First-principles data

Task: estimate the r²SCAN+rVV10 result for K2B3C3 (space group P321, No. 150).
Answer: net moment 0.00 μB/atom

Task: estimate the DFT-HSE06 result for Cd12Zn3InNTe15 (space group R3m).
Answer: net moment 0.00 μB/atom